Simulation summary

Sb1 Se2 (Cmcm)
functional: r2SCAN+rVV10
interband imaginary permittivity ε″ at 0.5 eV: 11
interband imaginary permittivity ε″ at 0.75 eV: 33
interband imaginary permittivity ε″ at 1 eV: 58
interband imaginary permittivity ε″ at 1.25 eV: 26
interband imaginary permittivity ε″ at 1.5 eV: 19
interband imaginary permittivity ε″ at 2 eV: 19